In4GaP4As (space group Imm2) / DFT-PBEsol / hole mass (harmonic mean over directions): 0.109 m_e / shear modulus (Hill average): 33.44 GPa / Young's modulus (Hill average): 86.02 GPa / Poisson's ratio (Hill average): 0.286 / Vickers hardness (empirical estimate): 5.049 GPa
Ba₃Bi₂S₈ (barium bismuth sulfide) (space group P-3m1, trigonal) / DFT-HSE06 / calculated band gap: 1.25 eV